Calculated properties

1. bare Ru(0001), band of the C-O stretch of CO bonded to W (the higher in wavenumber of 2 such; one mode per cell) at the reacting site after the step W(CO)6 → W(CO)5* + CO*, 1.0 nm² cell: DFT-PBEsol (remark: not checked against measurements; the product may have lower forms) out-of-plane IR intensity per cell 660 km/mol
2. BN (space group F-43m), Mg on B's site next to O on N's site, in its lowest form at each charge: DD-r²SCAN (remark: not checked against measurements) lowest principal elastic dipole moment at charge 0 (positive sign: defect expands the lattice) 23.1 eV, intermediate eigenvalue of the elastic dipole tensor in charge state 0 (positive for lattice expansion) 24.3 eV, largest principal value of the elastic dipole tensor in charge state 0 (positive for lattice expansion) 24.3 eV
3. product complex of the gas-phase ligand exchange Sb(N(CH3)2)3 + AlH3 → SbH(N(CH3)2)2 + AlH2(N(CH3)2), multiplicity: singlet: r²SCAN-D4//ωB97X-D3(BJ) (remark: not checked against measurements) enthalpy at 298 K with respect to the infinitely separated reactants -229.3 kJ mol⁻¹
4. H interstitial near the interface of fully strained In0.5Ga0.5P on GaAs(001), 5.3 Å into In0.5Ga0.5P from interface 1, charge +1 configuration bonded to 1 P, charge -1 configuration bonded to 1 Ga: DFT-HSE06 (remark: one site in one model; shallow levels aren't counted; its depth differs with its charge) q(EF = E_VBM), GaAs 1 e, most stable defect charge when the Fermi energy is at the bottom of the GaAs conduction band -1 e
5. Rh(C2H4)_ads on rhodium (100): rev-vdW-DF2 (remark: this method missed its lab check) ΔEf (vs. Rh(s), CH4(g), H2(g)) 1.65 eV
6. 4H-CSi (space group P6_3mc, hexagonal), complex of antisite Si on the C sublattice and a substitutional Mg impurity at the Si site, 4H polytype, charge -1, C3v symmetry, local vibrational mode: the 3rd highest of 4, 2-fold degenerate, in a phonon gap: DFT-r2SCAN kinetic energy fraction of the mode localized on the smaller contributor of the 2 Si neighbors at 2.62 Å from the defect Mg 0.04, kinetic energy fraction of the mode localized on a Si neighbor at 2.63 Å from the defect Mg 0.03
7. AlN, complex of an Al vacancy and a substitutional Ca impurity at the Al site, spin state with total moment 1 μB for defect charge -1 and 2 μB for defect charge -2, metastable form of the defect at charge -2: DD-r²SCAN (remark: the pair isn't bound at some charges) (1−/2−) level relative to the valence band maximum 4.65 eV, (1−/2−) level's depth below the conduction band minimum 2.00 eV
8. bare GaP(110), etch step *Ga + *PH2 + HCl(g) → *Ga-Cl + PH3(g) (HCl turning PH2 into PH3; once the site has reacted with 2 HCl), 1.25 nm² cell: rev-vdW-DF2//r²SCAN+rVV10 (remark: not checked against measurements) E_ads of the reactant prior to reaction (more negative = stronger binding) -0.39 eV, net reaction energy including product desorption, relative to the separated reactants 0.49 eV, ΔE (separated reactants → separated products, best site) -0.75 eV, ΔE from separated reactants to adsorbed products, prior to desorption -0.34 eV